Calculated properties

Q: What does ωB97M-V//r2SCAN+rVV10 give for WF6 on clean amorphous Al2O3 (molecular adsorption, coverage 0.90 nm⁻²) (remark: not checked against measurements; partly dissociated, with a bond stretched by over 18%; one small patch, and a learned potential made the glass; at best metastable, as a reacted form is lower in r2SCAN+rVV10)?
A: The Ead (negative values indicate attraction to the surface) is -2.41 eV.

Task: estimate the ωB97M-V//r2SCAN+rVV10 result for the ClF3 adsorption complex on Si0.5Ge0.5(100)-(2x1) at an chlorine coverage of one atom per dimer atom (molecular adsorption, coverage 0.82 nm⁻²) (remark: not checked against measurements; one random arrangement of the alloy; at best metastable, as a reacted form is lower in r2SCAN+rVV10).
Answer: Ead (negative values indicate attraction to the surface) -0.32 eV